NiNb₄P (space group P4/mcc)
functional: DFT-r2SCAN
density of electronic states g(E) within roughly 0.4 eV on either side of the Fermi level: 0.786 states/eV per atom

Y2ScAs2 (space group P4/mbm), neutral Sc vacancy, 30-atom cell
functional: HLE17
density of electronic states g(E) within roughly 0.4 eV on either side of the Fermi level: 0.793 states/eV per atom

L21 AlCu₂Ti, Ag(Cu), substitution level 1/16
functional: DFT-r2SCAN
density of electronic states g(E) within roughly 0.4 eV on either side of the Fermi level: 0.411 states/eV per atom

L21 GaRu₂Mn
functional: DFT-r2SCAN
remark: not the ground state
density of electronic states g(E) within roughly 0.4 eV on either side of the Fermi level: 0.496 states/eV per atom
spin polarisation near the Fermi level: 63.24 %
maximum site-projected spin moment: 3.057 μB

Ru₆ScP₄ (space group P6̄m2), Vac(Ru)⁰ (11-fold site), simulation box of 33 atoms
functional: DFT-r2SCAN
density of electronic states g(E) within roughly 0.4 eV on either side of the Fermi level: 0.479 states/eV per atom

Zr₂Si₂TeSe (space group P4mm), S(Se), 25% S doping
functional: MS2
remark: doubtful: differences from other cells or methods may come from unequal k-meshes, smearings or other settings
density of electronic states g(E) within roughly 0.4 eV on either side of the Fermi level: 0.175 states/eV per atom

AlRu₄Sc₂Mg (space group P4/mmm), Vac(Al)⁰, simulation box of 32 atoms
functional: MS1
density of electronic states g(E) within roughly 0.4 eV on either side of the Fermi level: 0.713 states/eV per atom

NbPt6Sn (space group P4/mmm)
functional: DFT-PBEsol
density of electronic states g(E) within roughly 0.4 eV on either side of the Fermi level: 0.616 states/eV per atom